{"compound": "Cs2NaTlF6", "space_group": "#225", "method": "r2SCAN", "elastic constant (C11) [GPa]": 68.3, "elastic constant (C12) [GPa]": 25.0, "elastic constant (C44) [GPa]": 20.7}